crystal; case; method; remark; result
Si(100)-(2×1), with one OH and one H on each dimer, and every OH on the same side of the row; inhibitor layer of butanethiol (bound by BuSH + OH* → C4H9S* + H2O), 1.18 nm² cell; r2SCAN+rVV10; "this method missed its lab check on layers' densities and losses; this layer may not form"; "reaction energy per additional molecule on increasing the coverage from 0 to 0.8 nm⁻² -0.21 eV; reaction energy per additional molecule on increasing the coverage from 0.8 to 1.7 nm⁻² -0.22 eV; reaction energy per additional molecule on increasing the coverage from 1.7 to 2.5 nm⁻² -0.08 eV; reaction energy per additional molecule on increasing the coverage from 2.5 to 3.4 nm⁻² -0.10 eV"
bare Mo(110); ordered monolayer of the amine C8H19N (R-NH2 → RNH2*, R = octyl); rev-vdW-DF2; "not checked against measurements; a small difference, which magnifies errors"; "differential reaction energy per molecule from 3.58 to 4.09 molecules/nm² (negative = favorable) -0.9 eV; differential reaction energy per molecule from 4.09 to 4.77 molecules/nm² (negative = favorable) -1.4 eV"
unmodified HfO₂(1̄11) in the monoclinic phase; ordered monolayer of the phosphonic acid C4H11O3P (R-PO(OH)2 → RPO3H* + H*, R = butyl, H* on a surface anion); r2SCAN+rVV10 on rev-vdW-DF2 geometries; "not checked against measurements; a small difference, which magnifies errors; at one density or more, a proton has passed between the heads, so the equation gives their average form; at one density or more, protons moved, so the layer isn't quite the equation's product"; differential reaction energy per molecule from 2.29 to 4.58 molecules/nm² (negative = favorable) -2.3 eV
bare W(110) slab; inhibitor layer of methanesulfonic acid (bound by MeSO3H → CH3SO3* + ½ H2), 1.48 nm² supercell; rev-vdW-DF2//r2SCAN+rVV10; r2SCAN+rVV10 missed its lab check on layers' densities and losses; "reaction energy per additional molecule on increasing the coverage from 0 to 0.7 nm⁻² -2.42 eV; reaction energy per additional molecule on increasing the coverage from 0.7 to 1.3 nm⁻² -2.42 eV; reaction energy per additional molecule on increasing the coverage from 1.3 to 2 nm⁻² -2.31 eV; reaction energy per additional molecule on increasing the coverage from 2 to 2.7 nm⁻² -2.39 eV; reaction energy per additional molecule on increasing the coverage from 2.7 to 3.4 nm⁻² -2.55 eV; reaction energy per additional molecule on increasing the coverage from 3.4 to 4 nm⁻² -2.48 eV"